[G0W0@ωB97X-D3(BJ)//ωB97X-D3(BJ)] gaseous SiH3(OtBu), name: (tert-butoxy)silane (remark: not checked against measurements): electron binding energy of occupied level 12, numbered downward from the highest with degenerate levels taken together = 22.7 eV, electron binding energy of occupied level 13, numbered downward from the highest with degenerate levels taken together = 25.3 eV, electron binding energy of occupied level 14, numbered downward from the highest with degenerate levels taken together = 31.0 eV